Computed values

We ran PBEsol on r2SCAN geometries on Ir migration by the interstitial mechanism in MoN in Pnma (axes b < c < a) (remark: not checked against measurements; the perfect host can distort, which makes this less sure) and found that its migration energy along [010] is 2.46 eV, its migration barrier within the (100) plane is 2.77 eV, its 3D migration barrier is 3.26 eV and its highest saddle-point energy along the Ir diffusion path relative to bulk Ir is 10.58 eV. We ran rev-vdW-DF2 on the reaction HCOOH* → HCO* + OH* on Ir(111) precovered with 1.9 acac per nm² (1.61 nm² cell, acac: acetylacetonate) and found that its breaking C-O bond distance at the TS is 1.95 Å, its abs(ν_imag) at the TS, rigid slab is 247 1/cm, its net atomic Bader charges summed over the adsorbate in the transition state is -0.60 e and its ZPVE correction to the forward barrier height is -0.03 eV. We ran harmonic transition-state theory on r2SCAN+rVV10//rev-vdW-DF2 on the reaction Rh(CH2CHCHCH2)(Cp)* → Rh(CH2CHCHCH2)* + (Cp)* on Rh(111) precovered with 7.6 CO per nm² (1.57 nm² cell) (remark: the same calculation in rev-vdW-DF2 missed its lab check on clean surfaces' barriers; an adsorbate's ring lies on the surface, and has nearly left its metal; the slab's lower magnetic state isn't used; may be too fast, as any rise to the separated fragments isn't counted) and found that its lg(k_fwd/s⁻¹) at 200 °C is 11.9, its lg(k_fwd/s⁻¹) at 300 °C is 12.1 and its lg(k_fwd/s⁻¹) at 400 °C is 12.2. We ran rev-vdW-DF2 on an ordered monolayer of the alcohol C4H10O (R-OH → RO* + H*, R = butyl, H* on a surface anion) on pristine (10-10) face of GaN (2.43 molecules per nm², 2 per cell) (remark: this kind of calculation missed its lab check; such tilts were far too large) and found that its mean chain tilt from the substrate normal is 87.5 degrees. We ran LAK on r2SCAN geometries on an H atom (neighbours Zn at 1.64 Å (which has 4 O), Zn at 1.79 Å (3 O); nearest O at 2.58 and 2.73 Å) at an O vacancy holding one H (charge -1; as H on metal; the missing O was bonded to 1 In and 3 Zn; nearest metals Zn at 1.7 Å, In at 1.8 Å, Zn at 2.2 Å, Zn at 2.5 Å and Zn at 3.5 Å) in amorphous mixed oxide of indium, gallium and zinc in the atomic proportions 1:1:2 (remark: such values missed their lab check, which had only other elements; a learned potential made the glass; it may ionize in a larger cell; metals trap two of the electrons, and in HSE06 such forms are almost never as stable as charge +1) and found that its ²H quadrupole coupling C_Q (eQV_zz/h) is 0.071 MHz and its quadrupolar asymmetry is 0.06. When a Si dangling bond (backed by three N) with P in place of the Si near the interface of SiO2 on Si3N4 (model 2) (2.3 Å into the amorphous Si3N4 from interface 1) is calculated with HISS (remark: one site in one model; shallow levels aren't counted; the defect moves or rebonds away from this site; its depth differs with its charge), the energetically favored charge state with the Fermi level at the top of the valence band of amorphous Si3N4 is 1 e and the stable charge state with the Fermi level at the conduction band minimum of a-Si3N4 is -2 e. We ran TASK on carbon on the oxygen site with added hydrogen near the interface of a-Al2O3 on a-InGa3Zn2O8 (5.9 Å into the amorphous InGa3Zn2O8 from interface 1) (remark: one site in one model; a metastable level in HSE06; the glass itself may hold the carrier; the passivant doesn't stay bonded at the defect; includes a wider rearrangement of the stack; the same calculation in HSE06 missed its lab check) and found that its +4/+3 trap level above the valence band edge of amorphous InGa3Zn2O8 is 0.36 eV. We ran r2SCAN with half a core hole on an O atom (neighbours Ga at 1.82 Å (which has 4 O), Zn at 1.90 Å (4 O), In at 2.21 Å (6 O), In at 2.63 Å (6 O)) in amorphous mixed oxide of indium, gallium and zinc in the atomic proportions 2:1:3 (defect-free, quenched sample 3, 1 eV broadening, energy scale calibrated to ZnO's measured peak) (remark: such values missed their lab check; a learned potential made the glass) and found that its oxygen K-edge XAS onset (0.25 Mb cross-section threshold) is 532.10 eV, its O K-edge absorption centroid position in the 528–548 eV window is 538.83 eV, its O K-edge XAS peak position (1st of 3 peaks) is 535.0 eV, its O K-edge XAS peak position (peak 2 of 3) is 538.1 eV and its hν at O K-edge XAS peak 3 of 3 is 545.6 eV. We ran r2SCAN-D4/SMD//B3LYP-D4 on aqueous Ti–N bond cleavage by HF and H3O⁺ in the TiF3-NHTi(OH)3 cluster model of an oxidized titanium nitride surface (3 further explicit waters, etchant at 1 mol/L, its parts already together, a path on which the metal first binds the new group) (remark: this method missed its lab check; the change with temperature is unreliable; the metal has fewer neighbors than in many solids, so may react far more easily than its film; the metal may hold too few waters; ωB97M-V's barriers on metals are below measured ones; forms with a further bridge, which can be much lower, were left out) and found that its log10(k_Eyring/s⁻¹) per bond at 80 °C with 1 mol/L pre-associated etchant is 8.0. When the ligand transfer Cl* + Hacnac → acnac* + HCl (acnac = 4-iminopent-2-en-2-olate), which hands acnac to a top Mg atom (originally bonded to 5 Cl) on MgCl2(10-14) surface (1.56 nm² cell) is calculated with rev-vdW-DF2//r2SCAN+rVV10 (remark: not checked against measurements), the E_ads before reaction (negative = bound) is -1.38 eV, the reaction energy from the separated reactants to the adsorbed products, before desorption is 0.18 eV and the E_rxn for the most stable form of the surface found, isolated reactants to isolated products is 0.10 eV. We ran HSE06 on self-trapped holes (a peroxide at charge +2) in amorphous Ga-Zn oxide (Ga:Zn = 1:1) (on atoms within a few Å of an O site at the top of the valence band, originally bonded to Ga at 1.99 Å, Zn at 2.00 Å, Zn at 2.04 Å, Ga at 2.05 Å, Fermi level at the conduction band minimum, against the perfect film) (remark: a learned potential made the glass; not checked against measurements, and a related check on crystals missed; one site in one model) and found that its formation energy in charge state +2 is 4.00 eV. We ran HSE06-D3(BJ)//r2SCAN+rVV10 on the reaction Sr* + F* + HBr(g) → SrBr* + HF(g) at a top Sr atom (originally bonded to 7 F) on SrF2(111) (1.29 nm² cell) (remark: not checked against measurements) and found that its reaction energy of ligand uptake is -0.50 eV. We ran HSE06 on r2SCAN geometries on an O atom (bonded to 4 Zn; 3.92 Å from the defect) at interstitial H (charge +1; as a hydroxyl; nearest metals Zn at 2.3 Å, Zn at 2.4 Å, In at 2.6 Å, In at 2.8 Å and In at 2.9 Å) in amorphous oxide of In and Zn in the atomic ratio 1:3 (remark: such values missed their lab check; a learned potential made the glass) and found that its NQCC C_Q for ¹⁷O is -2.18 MHz. When the reaction In-O + HCl → In-Cl + H-O of one molecule with one In-O bond in In2O3 in the amorphous state (at one 2.21 Å bond picked for a low transition state, with the attacked In bonded to 5 O, and the leaving O to 4 In at angles of 91°, 97° and 155° to the bond, before the molecule comes) is calculated with r2SCAN+rVV10 (remark: a learned potential made the glass), the Bader charge on the attacked In atom is 1.89 e and the Bader charge on the leaving O atom is -1.31 e. We ran HSE06 on r2SCAN geometries on an O atom (bonded to 1 Ga and 2 Zn; 3.37 Å from the defect) at an O vacancy holding one H (charge +1; as H on metal; the missing O was bonded to 1 Ga and 3 Zn; nearest metals Ga at 1.9 Å, Zn at 2.0 Å, Zn at 2.5 Å, Zn at 2.6 Å and Zn at 3.5 Å) in amorphous Ga-Zn oxide (Ga:Zn = 1:2) (remark: such values missed their lab check; a learned potential made the glass) and found that its NQCC C_Q for ¹⁷O is 5.90 MHz. When nitrogen-doped 2H-MoTe2 (P63/mmc) at a doping concentration of 1.6×10²¹ cm⁻³ (6.25% of Te sites) (bulk layered crystal, periodic array of neutral dopants, at the undoped r2SCAN+rVV10 lattice, no spin-orbit coupling) is calculated with HSE06 on r2SCAN+rVV10 geometries (remark: not checked against measurements; one dopant per cell can't show mixed charge states), the number of itinerant carriers in the host bands per dopant is 0.00.